Simulation summary

otherwise H-terminated AlN(0001), reaction C2H5* → C2H5(g) (desorption of a radical) at a surface Al atom, fractional H surface coverage 0.75, Al-H at a neighbouring site, slab supercell with 1.00 nm² surface area per side
functional: r2SCAN+rVV10
length of the Al-C bond before it breaks: 1.99 Å